DFT results

formula  space group  system  theory  remark  result
CuCoWTi  Pmmm  +2% axial strain along [001] at fixed cross-section  OFR2  -  density of states within about 0.2 eV of the Fermi level 0.907 states/eV per atom; mean Fermi velocity 3.718 10⁵ m/s; energy relative to the unstrained cell 4.264 meV/atom; uniaxial stress, positive in tension 5.652 GPa
SrMgCu2  R3m  -  DFT-HSE06  -  density of states within about 0.2 eV of the Fermi level 0.400 states/eV per atom; mean Fermi velocity 7.183 10⁵ m/s
ordered HgSn₀.₅Ge₀.₅Sb₂  I-4  -  LAK  -  density of states within about 0.2 eV of the Fermi level 0.028 states/eV per atom
Ca2La4CoNi3  Cm  +2% biaxial strain in the (001) plane, other dimensions held  DFT-r2SCAN  -  density of states within about 0.2 eV of the Fermi level 0.853 states/eV per atom; energy relative to the unstrained cell 6.614 meV/atom; mean in-plane stress, positive in tension 1.868 GPa
Zr3AuN  Pm-3m  -  DFT-PBEsol  -  density of states within about 0.2 eV of the Fermi level 0.683 states/eV per atom; shear modulus (Hill average) 76.41 GPa; Young's modulus (Hill average) 199.9 GPa; elastic constant C11 319.1 GPa; elastic constant C12 100.7 GPa; elastic constant C44 59.96 GPa
Ti2Al  Cmcm  on the lattice of V2Al  DFT-r2SCAN  -  density of states within about 0.2 eV of the Fermi level 0.857 states/eV per atom; spin polarisation near the Fermi level -24.13 %; largest spin moment on one atom 0.903 μB; Drude plasma energy (mean over directions) 3.206 eV; resistivity times mean free path, ρλ (mean over directions) 14.10 10⁻¹⁶ Ω m²
PdB  I4/mmm  -  TPSS  -  density of states within about 0.2 eV of the Fermi level 0.257 states/eV per atom; mean Fermi velocity 4.852 10⁵ m/s
TaGeSi  Cmmm  -  WC  -  density of states within about 0.2 eV of the Fermi level 0.286 states/eV per atom
CuLaSr  Cmcm  -  DFT-HSE06  -  density of states within about 0.2 eV of the Fermi level 0.861 states/eV per atom
AlNi₂Mo  P4/mmm  +1.5% shear, axes [110] and [001]  SCAN+rVV10  -  density of states within about 0.2 eV of the Fermi level 0.760 states/eV per atom; mean Fermi velocity 3.834 10⁵ m/s; energy relative to the unstrained cell 1.343 meV/atom; shear stress 2.383 GPa
ZnNiLa₂  Amm2  -  OFR2  -  density of states within about 0.2 eV of the Fermi level 0.983 states/eV per atom; mean Fermi velocity 2.362 10⁵ m/s
SnHgCu₂Se₃Te  Cm  -1.5% equibiaxial strain in (010), other strain components zero  DFT-PBEsol  -  density of states within about 0.2 eV of the Fermi level 0.082 states/eV per atom; energy relative to the unstrained cell 4.973 meV/atom; mean in-plane stress, positive in tension -2.157 GPa
Ta2Nb7  C2/m  -2% biaxial strain in the (100) plane  DFT-r2SCAN  -  density of states within about 0.2 eV of the Fermi level 1.397 states/eV per atom; energy relative to the unstrained cell 7.324 meV/atom; mean in-plane stress, positive in tension -3.024 GPa
AuSn2Sb  R-3m  +2% biaxial strain in the (0001) plane  LAK  -  density of states within about 0.2 eV of the Fermi level 0.413 states/eV per atom; mean Fermi velocity 9.652 10⁵ m/s; energy relative to the unstrained cell 3.552 meV/atom; mean in-plane stress, positive in tension 0.929 GPa
SbB₄P₃As₂  R3m  under an applied pressure of 6 GPa  GFN1-xTB (tight binding)  -  density of states within about 0.2 eV of the Fermi level 0.182 states/eV per atom
AlPd₂Ca  Pmmn  -  DFT-r2SCAN  doubtful  density of states within about 0.2 eV of the Fermi level 0.342 states/eV per atom